| formula | space group | system | theory | remark | ⁹¹Zr nuclear quadrupole coupling constant (NQCC) [MHz] | atomic spin population (Voronoi partitioning) [electrons] |
|---|---|---|---|---|---|---|
| monoclinic zirconium dioxide | P2_1/c | interstitial N atom (N_i), charge 0, spin 1/2, about C1 symmetry, nucleus: Zr with 7 O at 2.05 to 2.35 Å and 1 N at 2.74 Å, 2.74 Å from the atom with the most spin | PBEsol on HSE06 geometries | this charge is never the stable one | -40.6 | 0.010 |